Task: estimate the r2SCAN result for AuIn3 (C2/m, No. 12).
Answer: N(E) within ~0.2 eV of E_F 0.382 states/eV per atom

Q: What does PBEsol give for orthorhombic platinum monogermanide (+2% [010] uniaxial strain, lateral dimensions fixed)?
A: The N(E) within ~0.2 eV of E_F is 0.268 states/eV per atom, the energy difference ΔE with respect to the unstrained lattice is 4.420 meV atom⁻¹ and the uniaxial stress (tension positive) is 4.073 GPa.

Task: estimate the rSCAN result for CaAgGe (P-62m, No. 189) (under biaxial strain of +1.5% in the (0001) plane).
Answer: N(E) within ~0.2 eV of E_F 0.559 states/eV per atom, energy difference ΔE with respect to the unstrained lattice 3.083 meV atom⁻¹ and average in-plane normal stress (+ tensile, − compressive) 1.485 GPa

Task: estimate the PBEsol result for MnRuAs (P-62m, No. 189).
Answer: N(E) within ~0.2 eV of E_F 0.512 states/eV per atom, spin polarization ratio near the Fermi energy -28.84 % and maximum atom-resolved spin moment 3.518 μB

Q: What does PW91 give for Na6GeO (P-6m2, No. 187)?
A: The N(E) within ~0.2 eV of E_F is 0.333 states/eV per atom.

Task: estimate the PBE result for La6AlSb (P4/mmm, No. 123).
Answer: N(E) within ~0.2 eV of E_F 1.404 states/eV per atom

Q: What does PBE+U give for a two-dimensional crystal of nickel monoxide (NiO) (remark: doubtful: the run may have ended in a false, metastable or unconverged electronic or spin state)?
A: The N(E) within ~0.2 eV of E_F is 0.473 states/eV per atom, the spin polarization ratio near the Fermi energy is -45.46 % and the maximum atom-resolved spin moment is 1.117 μB.

Task: estimate the MS2 result for Cd3Al2Ge3C2 (P-6m2, No. 187) (external pressure of 3 GPa).
Answer: N(E) within ~0.2 eV of E_F 0.446 states/eV per atom

Task: estimate the PBE result for TiTaC2 (R-3m, No. 166) (under biaxial strain of -3% in the (0001) plane).
Answer: N(E) within ~0.2 eV of E_F 0.287 states/eV per atom and average v_F 7.066 10⁵ m/s

Task: estimate the PBE result for Pr3CdC (Pm-3m).
Answer: N(E) within ~0.2 eV of E_F 4.119 states/eV per atom, spin polarization ratio near the Fermi energy 76.35 % and maximum atom-resolved spin moment 1.973 μB

Q: What does PBE give for Zr2SiGe (Pmmm)?
A: The N(E) within ~0.2 eV of E_F is 0.428 states/eV per atom.

Q: What does PBE give for Ru7Co (Im-3m, No. 229)?
A: The N(E) within ~0.2 eV of E_F is 1.898 states/eV per atom, the spin polarization ratio near the Fermi energy is -2.96 % and the maximum atom-resolved spin moment is 1.686 μB.

Q: What does PBE+SOC give for rock-salt lanthanum monosulphide (Fm-3m, No. 225) (external pressure of 0.5 GPa)?
A: The N(E) within ~0.2 eV of E_F is 0.546 states/eV per atom and the average v_F is 7.236 10⁵ m/s.

Q: What does WC give for CuO (Fm-3m)?
A: The N(E) within ~0.2 eV of E_F is 0.740 states/eV per atom and the average v_F is 4.604 10⁵ m/s.

Task: estimate the LDA result for ZrTiSi2 (Pmc21, No. 26) (under biaxial strain of -2.4% in the (001) plane).
Answer: N(E) within ~0.2 eV of E_F 0.302 states/eV per atom

Q: What does LDA give for InSbSe3 (R3m) (at 8 GPa)?
A: The N(E) within ~0.2 eV of E_F is 0.369 states/eV per atom.

Q: What does PBE give for MoIr (P-3m1) (on the lattice of RuIr)?
A: The N(E) within ~0.2 eV of E_F is 0.815 states/eV per atom and the average v_F is 4.824 10⁵ m/s.

Q: What does LDA give for indium(II) sulfide (InS) (Fm-3m, No. 225)?
A: The N(E) within ~0.2 eV of E_F is 0.474 states/eV per atom.

Task: estimate the optB86b-vdW result for ThCu2Sn2 (P4/nmm, No. 129) (under biaxial strain of +2% in the (001) plane) (remark: doubtful).
Answer: N(E) within ~0.2 eV of E_F 0.353 states/eV per atom

Task: estimate the PBE result for W4Ag3 (Fmm2, No. 42) (under uniaxial strain of -4.5% in the [001] direction).
Answer: N(E) within ~0.2 eV of E_F 0.620 states/eV per atom, energy difference ΔE with respect to the unstrained lattice 22.45 meV atom⁻¹ and uniaxial stress (tension positive) -9.335 GPa

Q: What does PBEsol give for Li2PtGa (F-43m) (-1.5% biaxial strain in the (110) plane)?
A: The N(E) within ~0.2 eV of E_F is 0.333 states/eV per atom, the average v_F is 8.771 10⁵ m/s, the energy difference ΔE with respect to the unstrained lattice is 3.648 meV atom⁻¹ and the average in-plane normal stress (+ tensile, − compressive) is -2.973 GPa.

Task: estimate the PBEsol result for GaPt7 (Fm-3m).
Answer: N(E) within ~0.2 eV of E_F 1.133 states/eV per atom

Task: estimate the LDA result for SnMoSSe3 (P3m1, No. 156).
Answer: N(E) within ~0.2 eV of E_F 0.363 states/eV per atom

Task: estimate the WC result for a two-dimensional crystal of ZrSnSe4.
Answer: N(E) within ~0.2 eV of E_F 0.201 states/eV per atom